Computed values

[HSE06 + one-dimensional multiphonon theory] baddeleyite-type HfO2, Sr_Hf, spin-polarized, total moment 0 μB at charge state 0 and 1 μB at charge state -1, not the lowest-energy structure but a metastable one at charge state 0 (remark: one charge is never the lowest (negative U); the host also self-traps holes; from an extrapolated curve; other routes probably dominate; such values missed their lab check badly, and real capture can be far faster): direct multiphonon capture cross-section at 300 K (hole capture at charge -1) = 4e-20 cm², direct multiphonon capture cross-section at 150 K (hole capture at charge -1) = 6e-23 cm², direct multiphonon capture cross-section at 450 K (hole capture at charge -1) = 7e-19 cm², direct multiphonon capture coefficient at 300 K (hole capture at charge -1) = 2.6e-13 cm³/s, activation energy of the capture cross-section near 300 K (hole capture at charge -1) = 0.21 eV